Within DFT (r2SCAN), a substitutional vanadium impurity at the silicon site in TiSi<sub>2</sub> (Fddd) (with a the shortest axis and c the longest) is found to have a relaxation volume in a 192-site supercell of 3.1 Å3, a shortest defect–Ti distance of 2.56 Å, an off-center displacement of the V defect atom of 0.23 Å and a Bader charge on the V point-defect atom of 0.52 e.

Within DFT (PBEsol), the (Ag<sub>Ni</sub> + V<sub>Ni</sub>) complex in MnP-type NiSi (in the lowest form on its migration path) (remark: a rival form or path lies close; not checked against measurements) is found to have a trace of the relaxation volume tensor of 3.6 Å3.